Calculated properties

NH2CH2CH2NH2* → NH2CH2CH2NH* + H* on Al/Ni-terminated NiAl(110) / harmonic transition-state theory on RPBE//rev-vdW-DF2 / log10 of the forward rate constant in s⁻¹ (200 °C) 4.3 / log10 of the forward rate constant in s⁻¹ (300 °C) 5.8 / log10 of the forward rate constant in s⁻¹ (400 °C) 6.8 / log10 of the backward rate constant in s⁻¹ (300 °C, per site at unit coverages) 6.7 / log10 of the reaction probability per collision from the gas (300 °C) -8.2
hydroxylated wurtzite ZnO(0001), OH_br density = 5.6 nm⁻² (br = bridging), reaction OH* + aniline → NHPh* + H2O (surface group's replacement), 1.08 nm² cell / r2SCAN+rVV10 (remark: the polar slab has an unscreened field) / zero-point correction to the transition-state energy (relative to the separated reactants) -0.03 eV
amorphous phase of In-Ga-Zn-O with 3:1:2 cation stoichiometry, In atom (bonded to 5 O and 1 H; to 5 O without the defect; 2.10 Å from the defect) at interstitial H (charge -1; as H on metal; nearest metals Zn at 1.6 Å, In at 2.1 Å, Zn at 2.6 Å, Zn at 2.7 Å and Zn at 3.1 Å) / r²SCAN (remark: such values missed their lab check, which had only other elements; a learned potential made the glass; usually not the lowest form at this charge) / quadrupole coupling C_Q of ¹¹⁵In -114 MHz / field-gradient asymmetry η 0.60
a-SiO2 slab with 4.1 surface OH per nm², reaction O-[C5H13O2Si]* + Mo(NtBu)2(NMe2)2 → O-Mo(NtBu)2(NMe2)* + [C5H13O2Si]NMe2 (Mo(NtBu)2(NMe2)2 = bis(tert-butylimido)bis(dimethylamido)molybdenum) at a full inhibitor layer of trimethoxy(propyl)silane (bound by Si(nPr)(OMe)3 + H* → SiC5H13O2* + CH4O; 2.8 per nm²), 1.45 nm² cell / optB88-vdW//r2SCAN+rVV10 (remark: not checked against measurements; from a constrained structure, not a true saddle; one patch of a glass that a learned potential made; the slab has a lower form) / transition-state energy (relative to the separated reactants) 3.79 eV / activation barrier (from the adsorbed state) 4.91 eV
aqueous-phase hydrolysis of the Si-O linkage by H3O⁺ in the Si(OH)2F-OSiH3 cluster representing SiO2, 4 further explicit waters, etchant at 1 mol/L, associative path / LC-ωPBE-D3(BJ)/SMD//B3LYP-D4 (remark: this method missed its lab check; the change with temperature is unreliable; probably too high, as the hydronium must stay beside the bond) / log10 of the Eyring rate per bond in s⁻¹ (80 °C, 1 mol/L of etchant) 0.5 / log10 of the Eyring rate per bond in s⁻¹ (160 °C, 1 mol/L of etchant) 0.7
gas-phase ion-pair formation e⁻ + Nb(NtBu)Br3 → NbBr3⁻ + NtBu⁺ (rearranged) + e⁻ / PBE0-D3(BJ)//ωB97X-D3(BJ) (remark: not checked against measurements; the double hybrid and the other functionals disagree) / thermochemical threshold energy at 0 K 9.14 eV
amorphous ZrO2 between TiN(001) electrodes, Zr atom (bonded to 5 O at 1.97 to 2.20 Å; 3.4 Å into the amorphous ZrO2 from the electrode's outer plane) in a stack / PBEsol ΔSCF on r2SCAN geometries (remark: atoms' shifts narrowly missed their lab check; one small model of the interface; the stack has a lower, rebuilt form; a final state screened by an electron from the metal, up to 1 eV under the poorly screened one; the oxide's binding energies are probably too high) / difference of the Zr 3d binding energy from that of gaseous ZrF4 (the solid's counted from the Fermi level, and the gas's from the vacuum level) -8.97 eV
gaseous CF3C≡CF, name: tetrafluoropropyne / PBE0-D3(BJ)//ωB97X-D3(BJ) (remark: not checked against measurements) / anion vertical detachment energy 2.68 eV